Computed values

compound	symmetry	method	remark	result
HgCdSe<sub>2</sub>	P4/mmm, #123	DFT-PBEsol	-	formation energy -0.3 eV/atom
NbRuO4	Cmmm	DFT-PBEsol	-	lowest optical phonon at the zone centre (negative if imaginary) -185.9 cm⁻¹
Cu<sub>3</sub>Ru<sub>2</sub>Mo<sub>3</sub>	P-4m2, #115	PET-OMat-S (machine-learned potential)	without LO-TO splitting	highest zone-center phonon frequency 224 cm-1
IrPd<sub>7</sub>	Fm-3m, #225	DFT-HSE06	without LO-TO splitting	highest zone-center phonon frequency 241 cm-1
CoBaF<sub>6</sub>	R-3m, #166	DFT-PBEsol	-	net magnetic moment 0.1 μB/atom
In<sub>3</sub>Ir<sub>2</sub>Zr<sub>3</sub>	P-62m, #189	SevenNet-l3i5 (machine-learned potential)	-	shear modulus (Hill average) 28.56 GPa; Young's modulus (Hill average) 79.66 GPa; elastic constant C11 169.8 GPa; elastic constant C12 106.0 GPa; elastic constant C13 105.6 GPa; elastic constant C33 159.8 GPa
AuPdSn	Imm2	vdW-DF3-opt2	-	density of states within about 0.4 eV of the Fermi level 0.392 states/eV per atom
Cs<sub>2</sub>Fr<sub>3</sub>HBr<sub>4</sub>	C2/m, #12	DFT-PBEsol	-	bulk modulus 11 GPa